Calculated properties

Task: estimate the r2SCAN with semicore states result for an In atom (bonded to 6 O at 2.09 to 2.56 Å) in amorphous In-Ga-Zn-O (In:Ga:Zn = 3:2:1) (non-defective cell, melt-quench realization 5) (remark: such values missed their lab check, which had only other elements; a learned potential made the glass).
Answer: C_Q (e²qQ/h) of ¹¹⁵In -224 MHz